Calculated properties

Calculations on NpO₈PuSc₂ (space group No. 65) with r²SCAN+U yield a shortest Np–O bond length of 2.03 Å, a shortest Sc–O bond length of 2.10 Å and a shortest Pu–O bond length of 2.14 Å.

With r²SCAN+rVV10, we obtain for LiBaYBr6 (space group P-31c) an average electron effective mass of 3.50 m_0.

With r²SCAN+rVV10, we obtain for GeLa₄S₃ (space group No. 139) an occupied Ge 4p band center relative to the Fermi level of -1.67 eV, a 3p-projected electron count per S site in the occupied bands of 4.5 and an occupied S 3p band center relative to the Fermi level of -4.40 eV.

As measured, PrScO3 (Pnma) has a band gap of 4.74 eV. Calculations on PrScO3 (space group Pnma) with HSE06 (remark: 4f levels left out) yield a calculated band-gap energy of 6.09 eV.